Calculated properties

Compound & Symmetry & System & Theory & Remark & Result \\
\hline
otherwise bare Si(001)-(2×1) & - & reaction Br* + H* → HBr(g) (recombinative desorption) at facing atoms of two dimer rows (Si-Br and Si-H), 2.36 nm² cell & rev-vdW-DF2//r2SCAN+rVV10 & not checked against measurements; a state with two lone dangling bonds may have a lower, spin-polarized form & reaction energy including product desorption 2.35 eV \\
an isolated pair of neutral B and I atoms & - & lowest electronic state found, spin-unrestricted & scalar-relativistic r2SCAN & - & number of spin-up minus spin-down electrons with the atoms 1.8 Å apart 0.00; number of spin-up minus spin-down electrons with the atoms 2 Å apart 0.00 \\
silver interstitial in amorphous Na$_2$Si$_2$O$_5$ & - & mean over cells' lowest sites & r2SCAN+rVV10 on r2SCAN geometries & not checked against measurements; a learned potential made the glass & (+/0) donor level above the valence band 3.09 eV; (0/-) acceptor level above the valence band 3.32 eV \\
tetragonal ZrO$_2$ (P42/nmc) whose cation sites are 6.25% La and 3.12% Ge and whose O sites are 1.56% vacant for charge compensation & - & stress-free, one quasi-random Zr29La2GeO63 cell & r²SCAN & the same calculation in r2SCAN+rVV10 missed its lab check & relative energy with respect to the ferroelectric Pca2_1 phase -30.7 meV per formula unit \\
amorphous In-Ga-Zn oxide (In:Ga:Zn = 3:1:1) & - & 11 O atoms (those within 4 Å of the defect) at interstitial H (charge -1; as H on metal; nearest metals In at 1.8 Å, Ga at 1.9 Å, In at 2.8 Å, In at 3.0 Å and In at 3.2 Å) & r²SCAN & not checked against measurements; a learned potential made the glass; usually not the lowest form at this charge; without the cell's charged background, about 0.2 eV higher per unit of positive charge & mean initial-state ΔE$_B$(O 1s) relative to the same atoms with no defect -0.16 eV \\
gas-phase dissociative ionization e⁻ + Al(allyl)2 → Al(allyl) + allyl⁺ + 2 e⁻ & - & - & CCSD(T)//ωB97X-D3(BJ) & not checked against measurements & thermodynamic threshold energy at 0 K 9.26 eV \\
aqueous Si-Si bond oxidation reaction Si(OH)$_3$-SiH$_3$ + H$_2$O$_2$ (cluster model of silicon) & - & 2 further explicit waters, etchant at 1 mol/L, multistep oxidation & PBE0-D3(BJ)/SMD//B3LYP-D4 & this method missed its lab check; the change with temperature is unreliable & log10 k (Eyring, per bond, k in s⁻¹, 80 °C, 1 M etchant) -0.2 \\
NbSi$_2$ & P6$_2$22, hexagonal & substitutional N (N_Nb) in the off-centre configuration & r2SCAN + defect scattering theory & not checked against measurements & Δρ$_0$,avg/c in the dilute limit 68.5 μΩ cm per at.%; residual resistivity increase per at.% of defects along [100], dilute limit 85.7 μΩ cm per at.%; c-axis residual resistivity per atomic percent in the dilute limit 34.3 μΩ cm per at.% \\
amorphous oxide with a metal composition of In:Ga:Zn = 1:4:1 & - & O atom (bonded to 3 Ga and 1 Zn at 1.87 to 2.46 Å), defect-free, quenched sample 1 & r2SCAN with semicore states & such values missed their lab check; a learned potential made the glass & ¹⁷O quadrupole coupling constant (C_Q) 3.21 MHz \\
the reaction MoO2Br2(g) + 3/2 N2H4(g) → Mo(s) + 3/2 N2(g) + 2 HBr(g) + 2 H2O(g) & - & - & CCSD(T) with measured sublimation enthalpies & - & ΔH$_{rxn}$(298 K) -1.99 eV \\
unsupported ultrathin film of alpha-phase Al$_2$O$_3$ (corundum, R-3c) consisting of 6 cation layers parallel to (11-20) & - & indexed on a 4.8 × 4.8 × 13.0 Å cell, with 2 HCl taken up on each face per 36 Å² cell & PBEsol on r2SCAN+rVV10 geometries & not checked against measurements & surface energy γ (mean of both faces, relative to the crystal and free HCl at 0 K) 0.56 J m-2; excess energy over the bulk corundum-type α phase (space group R-3c) and isolated HCl at 0 K 104.2 meV per cation; average adsorption energy E$_{ads}$ per HCl molecule, referenced to the clean slab (negative if favourable) -1.766 eV \\
non-polar orthorhombic (Pbcn) Hf0.5Zr0.5O2 with Ga on 3.12% of the cation sites and F on 1.56% of the anion sites & - & stress-free, one quasi-random Zr16Hf15GaO63F cell & GGA-PBEsol & not checked against measurements & shortest edge length of the pseudo-cubic unit cell 4.940 angstrom; intermediate pseudocubic lattice constant 5.190 angstrom; maximum pseudocubic lattice parameter 5.687 angstrom \\
SiHN(C(CH$_3$)(NCH(CH$_3$)$_2$))(CH(CH$_3$)$_2$)* → iPr-amd* + SiH* on the Ni/Si-terminated NiSi(111) surface & - & iPr-amd: N,N'-diisopropylacetamidinate & harmonic transition-state theory on rev-vdW-DF2 & this method missed its lab check on barriers; the saddle has no imaginary mode on a rigid slab & common logarithm of the rate constant of the back reaction in s⁻¹ per site, at 300 °C and unit coverages 1.4 \\
ZnInGaO$_4$ & R3m, rhombohedral & oxygen monovacancy (V_O), ordered model, (1 Ga + 3 In)-coordinated O site, neutral, 1e20 defects/cm³, averaged over directions & HSE06 (partly with r2SCAN force constants) + T-matrix and Boltzmann transport & the same calculation in r2SCAN missed its lab check; the real, disordered material conducts heat much less well; a lower structure may have been missed; this charge state may not be the stable one & κ$_{ph}$ at T = 200 K 28.5 W/(m K); κ$_{ph}$ at T = 400 K 13.8 W/(m K); κ$_{ph}$ at T = 600 K 9.24 W/(m K) \\
a 2-atom Sn cluster on monolayer WSe2 & - & lowest form found, unreacted with the surface & HSE06+D3(BJ)//r2SCAN+rVV10 & the same calculation in r2SCAN+rVV10 missed its lab check & binding energy per atom relative to isolated adatoms (positive = bound) 0.85 eV; binding energy of one atom to the rest of the adsorbed cluster, relative to an isolated adatom (positive if bound) 1.71 eV; average binding energy per atom of the supported cluster, free-atom reference (positive = bound) 2.06 eV \\
gas-phase dissociative ionization e⁻ + AlHMe → AlMe⁺ + H + 2 e⁻ & - & - & r2SCAN-D4//ωB97X-D3(BJ) & not checked against measurements & thermodynamic threshold energy at 0 K 9.76 eV \\